DFT results

According to rev-vdW-DF2, the band of the O-H stretch of hydrogen-bonded OH bonded to Si (one mode per cell) at the reacting site after the step O-HfCl3* + MeOH → O-HfCl2(OMe)* + HCl (earlier: HfCl4 binds at O-H and loses Cl as HCl) on α-cristobalite SiO2(101) with 4.9 single silanols per nm² (1.6 nm² cell) (remark: not checked against measurements; the product may have lower forms) has an I<sub>IR</sub> per cell (E ⊥ surface) of 170 km/mol.